| compound | symmetry | case | theory | remark | result |
|---|---|---|---|---|---|
| ordered Cd<sub>0.8</sub>Mg<sub>0.2</sub>Te | Imm2, no. 44 | - | MACE-MPA-0 (machine-learned potential) | - | formation energy from the elements -0.57 eV/atom |
| WReSe4 | P-6m2 | - | MACE-MPA-0 (machine-learned potential) | doubtful: it includes the strain energy of another functional's geometry | formation energy from the elements -0.30 eV/atom |
| ordered In<sub>0.5</sub>Ga<sub>0.5</sub>P<sub>0.5</sub>Sb<sub>0.5</sub> | P3m1, no. 156 | (0001) biaxial strain, ε = +1.2% | MACE-MPA-0+D3(BJ) (machine-learned potential) | - | strain energy per atom 2.919 meV per atom; avg. in-plane stress (+ = tension) 1.399 GPa |
| ClMg<sub>2</sub>P | P-6m2, no. 187 | - | DFT (PBEsol) | without LO-TO splitting | highest optical phonon frequency at Γ 340 cm^-1 |